Simulation summary

As at the Σ5 (310)[001] symmetric tilt grain boundary in fcc Cu, substituting for Cu 1.1 Å from the boundary plane, one solute atom per 0.81 nm²
functional: r2SCAN
remark: this method missed its lab check
segregation energy relative to a substitutional site in bulk Cu (negative = favorable segregation): -0.65 eV